| compound | symmetry | theory | result |
|---|---|---|---|
| CrB-type CoTh | - | r2SCAN meta-GGA | shortest Th–Co bond length 2.74 Å |
| orthorhombic BaCo₂Ga₃ | Cmcm | r2SCAN meta-GGA | electron occupation of the 4p subshell per gallium atom 2.5; barycentre of the filled part of the Ga 4p band referenced to the Fermi energy -3.18 eV |
| hexagonal CuErSi | P6₃/mmc | r2SCAN meta-GGA | bare plasma frequency ωpl 2.96 eV; root-mean-square Fermi velocity 4.02 ×10⁵ m/s; bulk resistivity × electron mean free path 28.1 ×10⁻¹⁶ Ω m²; lowest free-carrier plasma energy 1.92 eV; maximum plasma energy ħω_p 3.36 eV; ρ0λ along the best axis 21.9 ×10⁻¹⁶ Ω m² |
| monoclinic Cu₃GeS₂Se₂ | C2 | r2SCAN meta-GGA | barycentre of the filled part of the Se 4p band referenced to the Fermi energy -3.50 eV; electron occupation of the 3p subshell per sulfur atom 4.7; barycentre of the filled part of the S 3p band referenced to the Fermi energy -4.12 eV |
| trigonal K₃MnO₉Re₂ | P3̄m1 | r2SCAN+U | heat of formation -2.05 eV atom⁻¹ |
| orthorhombic AuBiCSc₄ | Cmcm | r2SCAN meta-GGA | shortest Sc–C bond length 2.23 Å; shortest Sc–Au bond length 2.81 Å; shortest Sc–Bi bond length 2.92 Å |
| monoclinic Ba₂F₁₀Mg₂Mn | C2/m | r2SCAN+U | cell volume per atom 13.8 Å3/atom |
| orthorhombic Cr₂GaV | Ama2 | r2SCAN meta-GGA | unsigned quadrupole coupling constant (QCC) of Ga 8.52 MHz; highest-frequency Ga NQR line 4.34 MHz |